MgCdZn2O4 in Amm2, #38, (001) plane strained biaxially by +1.2% by MS2 -> hole eff. mass (directional harmonic avg.) 0.502 mₑ
PbZrO3 (PZO) in I4/mcm, #140 by GGA-PBEsol (remark: doubtful) -> hole eff. mass (directional harmonic avg.) 0.731 mₑ